Compound; Space group; Case; Theory; Remark; Result
(1 0 0) tetragonal Al₂Ta₃ surface; P4/mbm, No. 127; slab thickness = 17.3 Å; LDA; -; calculated Eg 0.0 eV
(1 0 0) tetragonal CaNNiP surface; P4/nmm, No. 129; slab thickness = 10.9 Å; v2-sregTM; -; electronic DOS in a window of about ±0.2 eV centered on the Fermi energy 0.376 states/eV per atom
hexagonal Fe₂Mg; P6₃/mmc, No. 194; -; PBEsol; -; net spin moment 1.1 Bohr magnetons per atom
(0 0 1) orthorhombic AlO₅Ti₂ surface; Cmcm, No. 63; slab thickness = 14.5 Å; BLYP+U; doubtful: it includes the strain energy of another functional's geometry; surface energy γ 1.3 J/m2
Hf2ZrTaS8; Cm; Se substituting for S (site 6 of 8), 1 in 16; optB86b-vdW; doubtful: it includes the strain energy of another functional's geometry; substitution energy 0.6 eV
(1 1 0) tetragonal Ga₂LaY surface; P4/mmm, No. 123; slab thickness = 15.3 Å; r2SCAN+SOC; doubtful: it includes the strain energy of another functional's geometry; surface energy γ 1.0 J/m2
(1 1 0) cubic FeIrTi₂ surface; Fm-3m, No. 225; slab thickness = 8.5 Å; r2SCAN; doubtful; "electronic DOS in a window of about ±0.2 eV centered on the Fermi energy 0.666 states/eV per atom; spin polarization around the Fermi energy -20.64 %; maximum local spin moment 2.344 Bohr magnetons"
rhombohedral C₅NbZr₄; R-3m, No. 166; -; rev-vdW-DF2; -; electronic DOS in a window of about ±0.4 eV centered on the Fermi energy 0.235 states/eV per atom